{"compound": "MnCrF5", "space_group": "C2/c", "system": "Ga substituting for Mn, 1 in 4", "method": "r²SCAN+rVV10", "total magnetic moment per cell [Bohr magnetons]": 28, "highest spin magnetic moment among all atomic sites [Bohr magnetons]": 4.330}
{"compound": "Al1 In1 Sc1", "space_group": "P-6m2", "method": "r²SCAN+D3(BJ)", "E_form [eV/atom]": -0.44}
{"compound": "Cd1 In4 O8 Zn1", "space_group": "C2/m", "system": "Vac_In^× defect (6-fold site), 28-atom cell, μ_i = μ_i(pure element)", "method": "DFT-HSE06", "remark": "doubtful: it includes the strain energy of another functional's geometry", "defect formation energy [eV]": 9.81}
{"compound": "VRuGa", "space_group": "I4mm", "system": "Mo substituting for V, 1 in 9", "method": "DFT-HSE06", "substitution energy E_sub [eV]": 0.81}
{"compound": "Pd1 Sr2 Zn1", "space_group": "R3m", "system": "(11-20) surface plane, d_slab = 6.6 Å", "method": "r²SCAN+SOC", "work function φ [eV]": 2.92}
{"compound": "FrNbF6", "space_group": "R-3", "system": "(11-20) surface, 12.2 Å film", "method": "DFT-HSE06", "theoretical bandgap [eV]": 7.43}
{"compound": "Li3 O4 U1", "space_group": "I4/mmm", "system": "(100) surface plane, d_slab = 6.7 Å", "method": "PBEsol+U+SOC", "remark": "doubtful", "highest spin magnetic moment among all atomic sites [Bohr magnetons]": 0.796, "maximum magnitude of the site-projected orbital moment [Bohr magnetons]": 1.379}
{"compound": "Bi1 Ga1 Zn1", "space_group": "F-43m", "system": "(110) surface plane, d_slab = 18.6 Å", "method": "DFT-PBEsol", "avg. NN distance r_NN [angstrom]": 2.771, "vertical distance between the film's topmost and bottommost nuclei [angstrom]": 16.81, "closest atom–atom distance [angstrom]": 2.578}
{"compound": "Ir1 Rh1 Si1 Zn1", "space_group": "F-43m", "system": "(110) surface plane, d_slab = 8.4 Å", "method": "HSEsol", "remark": "doubtful: it includes the strain energy of another functional's geometry", "E_surf [J m-2]": 1.71}
{"compound": "Ag5 Au1 Y6", "space_group": "P2/m", "system": "(001) surface plane, d_slab = 15.2 Å", "method": "DFT-PBEsol", "work function φ [eV]": 3.38}
{"compound": "VSnSe4", "system": "S substituting for Se (next to 2 Sn and 1 V) in a sheet, 6.25% S", "method": "DFT-PBEsol", "electronic density of states near the Fermi level (within about 0.4 eV) [states/eV per atom]": 0.447, "spin polarisation near the Fermi level [%]": 2.09, "total magnetic moment per cell [Bohr magnetons]": 1.499, "highest spin magnetic moment among all atomic sites [Bohr magnetons]": 0.441}
{"compound": "manganese disulphide", "space_group": "P-3m1", "system": "free-standing 2D crystal, thickness of 3 layers", "method": "DFT-HSE06", "remark": "doubtful", "electron affinity (EA) [eV]": 5.72}
{"compound": "Ag1 Ga1 O4 Zn2", "space_group": "I-42m", "system": "Vac_Zn^× defect, 32-atom cell, μ_i = μ_i(pure element)", "method": "DFT-HSE06", "remark": "doubtful: it includes the strain energy of another functional's geometry", "defect formation energy [eV]": 6.20}
{"compound": "rhenium dioxytrifluoride", "space_group": "P21/c", "system": "Cl_O defect (site 2 of 2), 1-in-16 replacement", "method": "DFT-HSE06", "remark": "doubtful: it includes the strain energy of another functional's geometry", "substitution energy E_sub [eV]": 1.06}
{"compound": "CoPd4Ni3", "space_group": "P3m1", "method": "DFT-HSE06", "theoretical bandgap [eV]": 0.00}
{"compound": "As1 Rh1 Zr1", "space_group": "F-43m", "method": "PET-OMat-S (machine-learned potential)", "E_form [eV/atom]": -1.01}